Relaxed structures from a DFT study of N on O's site near the interface of SiO2 on the polar faces of GaN

They can include metastable forms and reference structures, such as a clean host or a free molecule. Learned potentials proposed many of the starting structures, and made any amorphous part.

A periodic cell (Ga79H6N76O72Si33, charge +1), relaxed in r2SCAN:
266
Lattice="11.4786 0 0 -0.4415 11.4701 0 0.483 -0.349 25.1699" pbc="T T T"
N 8.425 7.174 0.488
N 2.31 8.773 0.533
N 5.369 7.993 0.623
N 4.556 11.06 0.559
N 1.867 0.366 0.72
N 9.363 4.149 0.677
N 6.231 4.864 0.731
N 3.207 5.708 0.697
N 0.097 6.421 0.704
N 0.997 3.416 0.817
N 10.698 9.512 0.767
N 7.697 10.319 0.823
N 10.297 1.147 0.86
N 7.175 1.897 0.86
N 4.09 2.677 0.94
Ga 10.23 7.689 1.238
Ga 6.727 0.085 1.341
Ga 3.689 0.83 1.316
Ga 8.003 5.401 1.267
Ga 1.836 6.984 1.34
Ga 7.181 8.518 1.31
Ga 4.075 9.325 1.273
Ga 1.002 10.031 1.3
Ga 0.558 1.634 1.441
Ga 8.959 2.39 1.413
Ga 2.746 3.944 1.425
Ga 11.1 4.678 1.366
Ga 4.986 6.177 1.367
Ga 5.862 3.154 1.5
Ga 9.437 10.846 1.457
N 8.044 5.459 3.242
N 10.234 7.736 3.219
N 4.081 9.28 3.231
N 1.004 10.03 3.249
N 6.728 0.088 3.307
N 3.653 0.848 3.291
N 2.752 3.942 3.346
N 11.13 4.679 3.309
N 4.967 6.228 3.294
N 1.876 6.998 3.274
N 7.165 8.499 3.254
N 0.576 1.63 3.364
N 8.937 2.397 3.359
N 5.851 3.158 3.41
N 9.403 10.805 3.378
Ga 0.088 6.477 3.917
Ga 8.488 7.227 3.928
Ga 5.403 8.012 3.937
Ga 2.328 8.782 3.934
Ga 10.722 9.503 3.934
Ga 7.615 10.286 3.948
Ga 1.894 0.336 3.954
Ga 10.277 1.129 3.998
Ga 7.174 1.864 3.99
Ga 4.069 2.638 3.984
Ga 0.985 3.424 3.98
Ga 9.355 4.196 3.957
Ga 6.299 4.96 3.973
Ga 3.206 5.724 3.959
Ga 4.53 11.054 3.956
N 1.882 0.343 5.901
N 10.275 1.127 5.941
N 7.16 1.879 5.924
N 4.064 2.654 5.93
N 0.985 3.421 5.907
N 9.356 4.208 5.899
N 6.29 4.967 5.913
N 3.218 5.723 5.891
N 0.11 6.484 5.874
N 8.491 7.243 5.884
N 5.412 8.014 5.893
N 2.336 8.794 5.883
N 10.734 9.521 5.881
N 7.62 10.29 5.902
N 4.531 11.058 5.91
Ga 8.926 2.413 6.528
Ga 5.845 3.179 6.549
Ga 11.134 4.689 6.526
Ga 1.894 7.001 6.503
Ga 10.254 7.757 6.536
Ga 9.4 10.785 6.535
Ga 6.743 0.095 6.564
Ga 3.637 0.858 6.554
Ga 0.58 1.634 6.559
Ga 2.737 3.952 6.554
Ga 8.04 5.474 6.586
Ga 4.973 6.234 6.578
Ga 7.178 8.516 6.567
Ga 4.099 9.279 6.572
Ga 0.999 10.045 6.573
N 1.923 7.012 8.425
N 6.754 0.105 8.518
N 3.633 0.868 8.502
N 0.596 1.633 8.511
N 8.911 2.419 8.452
N 5.834 3.194 8.492
N 2.71 3.973 8.491
N 11.133 4.679 8.464
N 8.024 5.477 8.546
N 4.981 6.239 8.535
N 10.252 7.766 8.484
N 7.189 8.526 8.526
N 4.117 9.284 8.54
N 1.005 10.058 8.544
N 9.424 10.777 8.483
Ga 10.257 1.139 9.013
Ga 0.151 6.487 8.993
Ga 7.155 1.916 9.132
Ga 4.042 2.694 9.069
Ga 9.363 4.187 9.124
Ga 2.325 8.762 9.143
Ga 4.536 11.099 9.13
Ga 1.896 0.363 9.228
Ga 0.967 3.423 9.186
Ga 6.258 4.949 9.24
Ga 3.205 5.737 9.18
Ga 8.501 7.252 9.201
Ga 5.453 7.998 9.206
Ga 10.737 9.511 9.209
Ga 7.665 10.309 9.168
N 10.223 1.156 10.888
N 0.223 6.494 10.855
N 3.983 2.731 10.953
N 7.118 1.932 11.079
N 9.35 4.182 11.06
N 3.22 5.736 11.103
N 2.366 8.773 11.09
N 7.733 10.342 11.115
N 4.529 11.124 11.118
N 0.894 3.4 11.204
N 6.214 4.927 11.248
N 8.502 7.247 11.177
N 5.483 8.03 11.22
N 1.92 0.38 11.277
N 10.787 9.461 11.252
Ga 4.12 9.311 11.489
Ga 11.101 4.816 11.595
Ga 6.797 0.137 11.705
Ga 3.737 1.021 11.741
Ga 0.423 1.544 11.711
Ga 8.916 2.393 11.663
Ga 5.715 3.095 11.743
Ga 10.347 7.566 11.668
Ga 9.532 10.883 11.683
Ga 2.71 3.97 11.8
Ga 8.013 5.425 11.772
Ga 1.887 6.973 11.786
Ga 4.915 6.244 11.946
Ga 7.266 8.598 11.9
Ga 1.094 10.012 11.925
O 10.637 6.025 13.04
O 10.97 0.324 13.182
O 4.881 2.074 13.238
H 2.71 3.904 13.326
H 1.673 6.935 13.296
O 8.962 2.004 13.433
O 6.664 -0.134 13.456
O 8.189 5.302 13.563
O 7.402 8.956 13.69
O 1.501 9.805 13.673
O 4.845 6.385 13.767
Si 9.614 5.583 14.239
Si 9.844 0.94 14.257
Si 7.085 10.378 14.416
Si 4.98 2.463 14.841
O 8.518 11.134 14.759
O 6.095 3.662 14.89
O 3.228 8.124 14.869
O 10.156 4.267 14.977
Si 2.42 9.523 14.952
O 3.556 10.692 15.002
Si 3.983 6.709 15.094
O 9.652 6.859 15.24
O 2.85 5.541 15.293
O 3.552 2.977 15.403
O 10.623 1.698 15.457
O 1.016 3.539 15.688
O 6.118 10.271 15.731
O 5.454 1.236 15.774
Si 10.93 3.224 15.934
Si 2.514 4.098 15.943
O 7.43 5.86 16.043
Si 4.759 11.117 16.008
Si 6.821 4.337 16.175
O 1.574 9.544 16.324
Si 8.574 6.979 16.425
O 4.853 6.83 16.5
O 8.23 8.556 16.649
O 7.938 3.31 16.723
O 10.548 9.879 16.905
O 5.671 4.494 17.317
O 10.397 3.365 17.476
O 2.595 4.285 17.529
Si 0.56 9.689 17.544
Si 9.051 9.675 17.504
O 4.258 10.841 17.529
O 8.146 11.008 17.698
Si 5.353 6.008 17.829
O 9.203 6.518 17.848
Si 8.869 3.235 18.056
O 0.681 8.378 18.513
O 0.944 10.995 18.453
O 6.69 6.5 18.66
O 8.624 1.859 18.854
Si 2.824 5.013 18.931
O 4.151 5.946 18.904
Si 4.902 -0.087 19.04
Si 8.039 0.363 19.002
Si 8.218 6.026 19.043
O 9.373 9.209 19.032
O 8.423 4.416 19.088
O 6.445 0.358 19.151
O 4.002 1.246 19.274
O 1.591 5.981 19.327
Si 1.106 7.451 19.77
O 3.007 3.788 19.95
Si 1.172 0.047 19.975
O 4.04 10.173 20.085
O 1.618 1.589 20.2
Si 3.134 2.218 20.249
O 11.132 -0.282 20.404
O 8.679 6.675 20.447
Si 9.445 10.152 20.355
O 8.148 11.107 20.354
O 2.337 8.175 20.576
O 11.309 7.217 20.758
O 1.666 10.694 21.005
Si 2.857 9.632 21.055
Si 9.814 7.43 21.318
O 9.524 9.019 21.499
O 3.925 2.262 21.661
O 5.449 0.157 22.263
Si 4.847 1.547 22.753
O 9.682 6.793 22.838
N 3.103 9.538 22.882
O 5.62 8.888 23.228
O 5.008 4.766 23.431
O 11.054 4.523 23.485
O 1.359 7.467 23.503
O 1.865 10.158 23.525
O 1.09 1.05 23.638
O 9.736 2.194 23.598
O 5.977 2.381 23.562
O 8.382 4.462 23.622
O 2.32 4.872 23.565
O 6.923 6.532 23.608
Ga 5.485 10.638 23.694
O 7.685 -0.322 23.809
O 4.035 7.041 23.792
O 8.201 8.591 23.811
O 9.84 10.611 23.791
O 3.72 1.045 23.887
Ga 0.761 5.782 23.926
Si 8.499 7.01 23.919
Si 2.691 8.218 23.929
Si 9.777 3.734 24.027
Ga 6.612 4.089 23.951
Si 5.718 7.559 24.038
Si 2.358 0.243 24.136
Ga 10.818 0.845 24.061
Si 3.72 5.345 24.097
Si 8.379 10.127 24.221
H 11.119 9.272 24.919
H 7.632 1.527 25.004
H 1.497 3.048 24.963
H 4.67 2.355 25.096

A periodic cell (Ga79H6N76O72Si33, charge +2, net moment 1 μB), relaxed in r2SCAN:
266
Lattice="11.4786 0 0 -0.4415 11.4701 0 0.483 -0.349 25.1699" pbc="T T T"
N 8.297 7.199 0.465
N 2.234 8.719 0.526
N 9.276 4.142 0.643
N 6.141 4.82 0.711
N 3.114 5.658 0.708
N 0.006 6.417 0.703
N 5.266 7.97 0.659
N 4.461 11.064 0.693
N 1.794 0.329 0.787
N 10.222 1.129 0.849
N 0.916 3.385 0.812
N 10.609 9.504 0.768
N 7.566 10.327 0.806
N 7.098 1.872 0.877
N 4.013 2.642 0.983
Ga 7.912 5.392 1.243
Ga 10.136 7.679 1.239
Ga 1.763 6.967 1.329
Ga 7.067 8.514 1.339
Ga 3.952 9.273 1.326
Ga 0.931 9.97 1.339
Ga 3.582 0.825 1.435
Ga 8.891 2.387 1.408
Ga 11.02 4.667 1.351
Ga 4.894 6.135 1.375
Ga 9.338 10.83 1.446
Ga 6.654 0.088 1.456
Ga 0.475 1.609 1.463
Ga 5.786 3.133 1.534
Ga 2.661 3.917 1.454
N 7.97 5.448 3.222
N 10.158 7.722 3.216
N 11.061 4.663 3.295
N 4.898 6.207 3.299
N 1.807 6.979 3.274
N 7.09 8.493 3.269
N 4.006 9.265 3.269
N 0.931 10.006 3.276
N 6.659 0.077 3.373
N 3.579 0.833 3.365
N 0.503 1.612 3.377
N 8.868 2.386 3.352
N 5.782 3.142 3.433
N 2.681 3.921 3.368
N 9.323 10.791 3.368
Ga 0.021 6.462 3.916
Ga 8.418 7.211 3.931
Ga 10.643 9.488 3.944
Ga 1.81 0.315 3.994
Ga 10.203 1.115 4.008
Ga 7.116 1.864 4.026
Ga 4 2.632 4.03
Ga 0.91 3.411 3.995
Ga 9.289 4.189 3.952
Ga 6.234 4.95 3.986
Ga 3.133 5.709 3.972
Ga 5.331 7.991 3.958
Ga 2.252 8.755 3.965
Ga 7.555 10.268 3.987
Ga 4.456 11.031 4.012
N 1.823 0.331 5.929
N 10.218 1.116 5.946
N 7.11 1.873 5.947
N 0.929 3.411 5.917
N 9.303 4.199 5.893
N 6.238 4.958 5.921
N 3.165 5.712 5.901
N 0.056 6.475 5.873
N 8.436 7.233 5.883
N 5.357 8.002 5.908
N 2.28 8.782 5.904
N 10.676 9.512 5.886
N 7.569 10.279 5.926
N 4.477 11.045 5.95
N 4.01 2.645 5.963
Ga 8.879 2.409 6.543
Ga 11.08 4.682 6.533
Ga 1.843 6.989 6.517
Ga 10.201 7.748 6.541
Ga 6.693 0.088 6.589
Ga 3.581 0.848 6.585
Ga 0.522 1.626 6.577
Ga 5.795 3.173 6.572
Ga 2.681 3.945 6.574
Ga 7.992 5.465 6.591
Ga 4.921 6.222 6.595
Ga 7.125 8.501 6.581
Ga 4.044 9.263 6.601
Ga 0.942 10.03 6.594
Ga 9.351 10.776 6.554
N 1.893 7.008 8.435
N 6.717 0.101 8.536
N 3.594 0.86 8.529
N 0.556 1.629 8.523
N 8.877 2.418 8.462
N 5.797 3.188 8.509
N 2.671 3.969 8.507
N 11.096 4.674 8.468
N 7.99 5.472 8.544
N 4.945 6.232 8.548
N 10.216 7.763 8.487
N 7.152 8.519 8.534
N 9.391 10.773 8.495
N 4.078 9.276 8.564
N 0.967 10.047 8.559
Ga 10.219 1.136 9.028
Ga 0.118 6.483 8.99
Ga 7.124 1.915 9.146
Ga 4.005 2.692 9.084
Ga 9.328 4.187 9.135
Ga 4.503 11.09 9.149
Ga 1.851 0.353 9.24
Ga 0.93 3.418 9.199
Ga 6.231 4.944 9.246
Ga 3.17 5.732 9.196
Ga 8.468 7.246 9.203
Ga 5.42 7.992 9.22
Ga 2.287 8.756 9.171
Ga 10.703 9.506 9.225
Ga 7.632 10.303 9.175
N 0.212 6.502 10.844
N 10.2 1.158 10.9
N 3.962 2.729 10.971
N 7.105 1.936 11.087
N 9.331 4.19 11.072
N 3.204 5.733 11.121
N 2.34 8.777 11.121
N 7.714 10.342 11.113
N 4.512 11.118 11.145
N 0.876 3.403 11.215
N 6.209 4.925 11.243
N 8.485 7.247 11.169
N 5.468 8.032 11.233
N 1.891 0.372 11.279
N 10.769 9.467 11.278
Ga 4.099 9.301 11.517
Ga 11.086 4.825 11.586
Ga 6.783 0.142 11.705
Ga 3.697 1.008 11.699
Ga 0.403 1.551 11.732
Ga 8.9 2.4 11.675
Ga 10.331 7.57 11.664
Ga 9.513 10.889 11.684
Ga 5.703 3.103 11.752
Ga 2.69 3.968 11.822
Ga 7.999 5.433 11.787
Ga 1.865 6.969 11.8
Ga 4.915 6.236 11.932
Ga 7.262 8.597 11.896
Ga 1.075 10.016 11.971
O 10.635 6.075 13.01
O 11.036 0.391 13.182
O 4.928 2.172 13.262
H 2.683 3.897 13.35
H 1.647 6.924 13.31
O 6.736 -0.109 13.463
O 8.999 2.045 13.451
O 8.199 5.369 13.584
O 7.487 8.971 13.677
O 1.5 9.834 13.735
O 4.944 6.326 13.754
Si 9.644 5.623 14.22
Si 9.909 0.995 14.259
Si 7.187 10.399 14.393
O 3.382 8.173 14.69
O 8.62 11.153 14.732
Si 5.06 2.558 14.848
O 6.182 3.746 14.911
O 10.227 4.286 14.883
Si 2.523 9.527 14.927
O 3.631 10.73 14.945
Si 4.084 6.753 15.044
O 2.92 5.632 15.311
O 9.753 6.873 15.25
O 10.677 1.756 15.473
O 3.659 3.076 15.483
O 1.102 3.595 15.627
O 5.549 1.294 15.724
O 6.228 10.306 15.714
Si 11.014 3.298 15.88
Si 2.575 4.185 15.945
Si 4.869 11.172 15.898
O 7.507 5.96 16.073
Si 6.897 4.432 16.186
Si 8.682 7.054 16.427
O 1.829 9.398 16.394
O 4.943 6.939 16.45
O 8.414 8.65 16.633
O 8.021 3.413 16.737
O 10.827 9.806 16.964
O 5.734 4.601 17.32
O 10.512 3.553 17.417
O 4.394 10.914 17.431
O 2.546 4.412 17.54
Si 9.294 9.711 17.499
Si 0.83 9.628 17.616
O 8.482 11.109 17.643
Si 5.423 6.13 17.79
O 9.285 6.612 17.868
Si 9.007 3.379 18.028
O 1.24 10.953 18.478
O 6.747 6.606 18.654
O 0.941 8.41 18.729
Si 5.179 0.094 18.843
O 8.898 1.982 18.813
O 4.182 6.106 18.832
Si 8.333 0.485 18.905
Si 2.917 5.104 18.925
O 6.725 0.509 18.951
Si 8.271 6.12 19.037
O 9.545 9.256 19.047
O 4.252 1.401 19.118
O 8.504 4.515 19.086
O 1.687 5.979 19.527
O 3.253 3.868 19.897
Si 1.439 0.072 19.962
O 1.778 1.659 19.988
Si 1.168 7.42 19.974
O 4.421 10.388 19.965
Si 3.285 2.286 20.074
O 8.86 -0.211 20.289
O 8.706 6.77 20.448
Si 9.644 10.21 20.356
O 11.014 11.087 20.464
O 11.334 7.252 20.897
O 2.511 7.981 20.901
O 2.087 10.947 21.044
Si 3.546 10.351 21.295
Si 9.796 7.5 21.376
O 3.951 2.154 21.545
O 9.568 9.097 21.524
N 3.026 8.696 21.899
O 4.903 -0.166 22.388
Si 4.625 1.498 22.795
O 9.543 6.876 22.88
O 5.2 8.932 23.415
O 1.011 0.601 23.542
O 5.921 2.124 23.483
O 9.808 2.193 23.544
O 4.839 4.507 23.486
O 10.901 4.635 23.457
O 1.207 7.572 23.517
O 8.239 4.314 23.561
O 2.191 4.898 23.56
O 6.761 6.54 23.596
O 7.504 -0.312 23.718
O 2.414 10.055 23.749
O 3.968 6.928 23.789
Si 2.552 8.381 23.816
O 7.917 8.634 23.755
O 9.657 10.6 23.782
O 3.497 1.171 23.922
Ga 0.659 5.847 23.928
Si 8.326 7.074 23.919
Si 9.698 3.727 23.987
Ga 6.499 3.936 23.952
Ga 5.368 10.638 23.983
Ga 10.771 0.784 24.064
Si 3.616 5.285 24.108
Si 5.542 7.53 24.09
Si 2.331 0.069 24.215
Si 8.203 10.148 24.209
H 11.043 9.248 24.919
H 7.538 1.473 25.024
H 1.445 3.041 24.959
H 4.539 2.292 25.14

A periodic cell (Ga79H6N76O72Si33, charge +3), relaxed in r2SCAN:
266
Lattice="11.4786 0 0 -0.4415 11.4701 0 0.483 -0.349 25.1699" pbc="T T T"
N 8.289 7.196 0.468
N 9.274 4.136 0.641
N 2.22 8.706 0.564
N 6.135 4.82 0.714
N 3.108 5.658 0.713
N 0.001 6.41 0.708
N 5.256 7.974 0.655
N 4.458 11.053 0.694
N 1.799 0.3 0.774
N 10.225 1.12 0.843
N 0.916 3.375 0.811
N 10.602 9.495 0.774
N 7.562 10.323 0.811
N 7.095 1.868 0.878
N 4.009 2.634 0.981
Ga 7.909 5.385 1.246
Ga 10.127 7.671 1.246
Ga 7.063 8.513 1.345
Ga 3.95 9.27 1.345
Ga 3.58 0.817 1.435
Ga 8.891 2.379 1.404
Ga 11.015 4.655 1.355
Ga 4.891 6.134 1.379
Ga 1.752 6.949 1.356
Ga 0.915 9.962 1.363
Ga 9.334 10.825 1.45
Ga 6.652 0.086 1.461
Ga 0.479 1.595 1.455
Ga 5.783 3.129 1.535
Ga 2.659 3.909 1.457
N 7.967 5.443 3.224
N 10.154 7.716 3.221
N 8.867 2.38 3.35
N 11.059 4.657 3.297
N 4.894 6.205 3.302
N 1.801 6.972 3.291
N 7.085 8.489 3.274
N 4.001 9.261 3.28
N 0.926 10.001 3.29
N 6.655 0.074 3.376
N 3.575 0.827 3.364
N 0.504 1.605 3.372
N 5.779 3.138 3.434
N 2.679 3.916 3.37
N 9.319 10.786 3.372
Ga 0.014 6.455 3.925
Ga 8.413 7.206 3.934
Ga 1.808 0.312 4
Ga 10.202 1.11 4.007
Ga 7.114 1.861 4.027
Ga 3.999 2.627 4.031
Ga 0.908 3.404 3.995
Ga 9.286 4.182 3.953
Ga 6.231 4.946 3.987
Ga 3.132 5.702 3.979
Ga 5.328 7.986 3.966
Ga 2.248 8.75 3.976
Ga 10.636 9.483 3.952
Ga 7.551 10.265 3.99
Ga 4.453 11.029 4.018
N 1.82 0.329 5.934
N 10.216 1.114 5.947
N 7.107 1.87 5.949
N 0.926 3.407 5.919
N 9.3 4.195 5.895
N 6.234 4.955 5.924
N 3.163 5.708 5.909
N 0.051 6.471 5.882
N 8.432 7.23 5.887
N 5.353 7.998 5.915
N 2.277 8.779 5.914
N 10.671 9.509 5.893
N 7.565 10.277 5.93
N 4.007 2.642 5.965
N 4.473 11.042 5.955
Ga 8.876 2.406 6.544
Ga 11.076 4.677 6.535
Ga 1.838 6.986 6.521
Ga 10.196 7.746 6.544
Ga 6.69 0.086 6.592
Ga 3.578 0.845 6.589
Ga 0.519 1.624 6.579
Ga 5.792 3.17 6.573
Ga 2.678 3.94 6.576
Ga 7.988 5.461 6.592
Ga 4.918 6.22 6.599
Ga 7.122 8.499 6.584
Ga 4.041 9.261 6.606
Ga 0.938 10.028 6.598
Ga 9.347 10.775 6.557
N 1.891 7.005 8.442
N 6.715 0.099 8.541
N 3.592 0.857 8.533
N 0.552 1.627 8.526
N 8.874 2.416 8.465
N 5.794 3.185 8.511
N 2.668 3.965 8.512
N 11.093 4.671 8.474
N 7.988 5.469 8.547
N 10.214 7.762 8.491
N 7.15 8.517 8.537
N 9.388 10.772 8.498
N 4.943 6.229 8.555
N 4.077 9.274 8.571
N 0.964 10.045 8.564
Ga 10.216 1.134 9.032
Ga 0.113 6.481 8.989
Ga 7.122 1.912 9.149
Ga 4.004 2.687 9.087
Ga 9.325 4.183 9.139
Ga 1.849 0.352 9.243
Ga 0.927 3.414 9.204
Ga 6.23 4.939 9.249
Ga 3.167 5.727 9.197
Ga 8.465 7.243 9.205
Ga 5.419 7.99 9.226
Ga 2.285 8.756 9.172
Ga 10.7 9.506 9.227
Ga 7.63 10.301 9.178
Ga 4.501 11.088 9.154
N 0.215 6.503 10.846
N 10.197 1.16 10.904
N 3.961 2.728 10.974
N 7.103 1.936 11.091
N 9.331 4.191 11.077
N 3.208 5.728 11.127
N 2.34 8.775 11.125
N 7.713 10.342 11.117
N 0.873 3.404 11.22
N 6.21 4.922 11.244
N 8.485 7.247 11.17
N 5.468 8.031 11.237
N 4.509 11.117 11.152
N 1.888 0.374 11.28
N 10.767 9.469 11.28
Ga 4.099 9.301 11.528
Ga 11.085 4.828 11.594
Ga 6.78 0.142 11.71
Ga 3.694 1.007 11.706
Ga 0.4 1.552 11.74
Ga 8.896 2.401 11.683
Ga 10.327 7.577 11.668
Ga 9.509 10.892 11.691
Ga 5.701 3.103 11.761
Ga 2.689 3.963 11.827
Ga 7.997 5.437 11.793
Ga 1.865 6.974 11.789
Ga 4.921 6.238 11.936
Ga 7.261 8.598 11.901
Ga 1.07 10.022 11.971
O 10.64 6.091 13.011
O 11.039 0.396 13.185
O 4.921 2.178 13.269
H 1.659 6.9 13.306
H 2.681 3.891 13.355
O 6.739 -0.112 13.467
O 8.998 2.044 13.456
O 8.203 5.383 13.587
O 7.491 8.97 13.68
O 1.498 9.839 13.731
O 4.96 6.318 13.754
Si 9.65 5.631 14.223
Si 9.912 0.999 14.265
Si 7.194 10.398 14.398
O 3.39 8.177 14.645
O 8.628 11.151 14.732
Si 5.06 2.569 14.855
O 6.184 3.755 14.908
O 10.237 4.285 14.861
Si 2.534 9.528 14.911
O 3.639 10.732 14.935
Si 4.087 6.759 15.03
O 2.917 5.643 15.292
O 9.766 6.872 15.261
O 10.677 1.762 15.478
O 3.666 3.093 15.501
O 1.106 3.599 15.621
O 5.55 1.3 15.723
O 6.235 10.309 15.717
Si 11.017 3.307 15.874
Si 2.572 4.202 15.94
Si 4.875 11.177 15.89
O 7.506 5.977 16.073
Si 6.896 4.447 16.181
O 4.932 6.96 16.441
Si 8.686 7.065 16.429
O 1.849 9.38 16.381
O 8.427 8.664 16.629
O 8.02 3.43 16.735
O 10.841 9.82 16.933
O 5.726 4.622 17.311
O 10.514 3.585 17.406
O 4.398 10.919 17.423
O 2.519 4.462 17.534
Si 9.313 9.726 17.484
Si 0.833 9.605 17.587
O 8.514 11.128 17.628
Si 5.421 6.152 17.777
O 9.282 6.629 17.876
Si 9.011 3.401 18.021
O 1.272 10.88 18.506
O 6.739 6.628 18.644
O 0.896 8.327 18.649
Si 5.215 0.1 18.824
O 8.921 2.002 18.805
O 4.182 6.131 18.827
O 6.758 0.517 18.922
Si 8.365 0.504 18.889
Si 2.941 5.104 18.923
Si 8.256 6.132 19.032
O 9.583 9.275 19.033
O 4.29 1.399 19.128
O 8.498 4.529 19.083
O 1.729 5.964 19.607
O 1.799 1.65 19.945
O 3.291 3.859 19.869
Si 1.079 7.373 19.91
Si 1.468 0.061 19.964
O 4.472 10.392 19.954
Si 3.305 2.279 20.064
O 8.894 -0.19 20.275
Si 9.666 10.221 20.35
O 8.672 6.784 20.45
O 11.052 11.072 20.486
O 2.405 8.225 20.805
O 11.297 7.235 20.882
O 2.141 10.995 21.058
Si 3.604 10.4 21.281
Si 9.758 7.508 21.379
O 9.562 9.106 21.515
O 3.934 2.161 21.553
N 3.013 8.705 21.824
O 4.945 -0.144 22.381
Si 4.624 1.511 22.798
O 9.528 6.884 22.881
O 10.891 4.64 23.45
O 5.189 8.931 23.383
O 1.014 0.522 23.523
O 5.902 2.156 23.494
O 9.83 2.187 23.541
O 4.846 4.563 23.479
O 1.222 7.559 23.511
O 8.238 4.309 23.562
O 2.187 4.894 23.559
O 6.75 6.539 23.595
O 7.501 -0.311 23.726
O 2.465 10.002 23.726
O 3.929 6.964 23.806
O 7.895 8.632 23.761
O 9.651 10.587 23.782
O 3.5 1.135 23.915
Ga 0.652 5.835 23.938
Si 8.315 7.073 23.926
Si 2.564 8.331 23.898
Si 9.698 3.721 23.985
Ga 6.495 3.958 23.954
Ga 5.369 10.63 23.989
Ga 10.78 0.767 24.057
Si 3.604 5.292 24.118
Si 5.542 7.542 24.087
Si 2.342 0.024 24.202
Si 8.197 10.145 24.215
H 11.038 9.244 24.925
H 7.534 1.47 25.025
H 1.446 3.037 24.958
H 4.544 2.286 25.139
